Simulation summary

LuCu2InO4 [P-3m1, no. 164] was studied in PBEsol, where its formation energy from the elements equals -1.76 eV/atom.
Cs3SbO4 [P2_1/m, no. 11] was studied in r2SCAN, where its formation energy from the elements equals -1.71 eV/atom.